{"formula": "Y6NiAl2", "sg": "P-62m", "xc": "DFT-r2SCAN", "L* (CIELAB colour)": 74, "CIELAB a*": -2, "CIELAB b* (+ yellow, − blue)": -2, "chroma C*": 3}
{"formula": "type-II clathrate CsNa2Si17", "xc": "DFT-r2SCAN", "L* (CIELAB colour)": 61, "CIELAB a*": -3, "CIELAB b* (+ yellow, − blue)": -11, "chroma C*": 11}
{"formula": "BaRh2GeAs", "sg": "No. 107", "xc": "DFT-r2SCAN", "L* (CIELAB colour)": 72, "CIELAB a*": 3, "CIELAB b* (+ yellow, − blue)": 7, "chroma C*": 8}
{"formula": "Er2Ni2Ga", "sg": "No. 71", "xc": "DFT-r2SCAN", "L* (CIELAB colour)": 78, "CIELAB a*": -1, "CIELAB b* (+ yellow, − blue)": 1, "chroma C*": 2}
{"formula": "BaMg5Si2", "sg": "No. 71", "xc": "DFT-r2SCAN", "L* (CIELAB colour)": 79, "CIELAB a*": 0.00, "CIELAB b* (+ yellow, − blue)": -3, "chroma C*": 3}
{"formula": "SrCoIrB2", "sg": "No. 119", "xc": "DFT-r2SCAN", "L* (CIELAB colour)": 70, "CIELAB a*": 0.00, "CIELAB b* (+ yellow, − blue)": 14, "chroma C*": 14}
{"formula": "TiMn4Sn", "sg": "No. 216", "xc": "DFT-r2SCAN", "L* (CIELAB colour)": 82, "CIELAB a*": 3, "CIELAB b* (+ yellow, − blue)": 3, "chroma C*": 5}
{"formula": "SrLaMg2", "sg": "No. 123", "xc": "DFT-r2SCAN", "L* (CIELAB colour)": 80, "CIELAB a*": -2, "CIELAB b* (+ yellow, − blue)": 7, "chroma C*": 7}